Calculated properties

[GGA-PBEsol] Rb₂TaNbO₆ (Imm2, #44), [010], [100] shear strain component = +2.25% (remark: doubtful): direction-averaged hole mass mh (harmonic mean) = 1.585 m_e